Simulation summary

| compound | system | functional | remark | EB(Rh 3d5/2) (EF = 0, calibrated to one experimental line) [eV] | Rh 3d5/2 binding energy shift relative to the substrate peak [eV] | Rh 3d5/2 XPS shift due to initial-state effects, measured from the substrate's own peak [eV] | core-hole screening contribution to the Rh 3d5/2 BE shift relative to the substrate signal [eV] |
|---|---|---|---|---|---|---|---|
| bare Rh(111) | surface Rh atom (bonded to 9 Rh, and to C of the adsorbate; 0.1 Å above the adsorbate-free surface's top heavy atom; one of 4 alike) beside intact adsorbed dicobalt hexacarbonyl tert-butylacetylene, coverage 1.01 per nm² | r2SCAN ΔSCF on r2SCAN+rVV10 geometries | its lab check passed, but had no case like this; at best metastable, as a reacted form is lower | 307.02 | -0.20 | -0.36 | 0.16 |